Crystal & Space group & Functional & Calculated minimum direct band gap [eV] \\
\hline
CaZnPH & R$\bar{3}$m, #166 & HSE06 & 3.015 \\